Simulation summary

crystal; case; method; remark; distance from the O atom to its nearest neighbour, Mo (charge -1) [Å]
2H-molybdenum ditelluride; interstitial oxygen atom (O(i)); DD-RSH-CAM; this charge state isn't settled; 2.02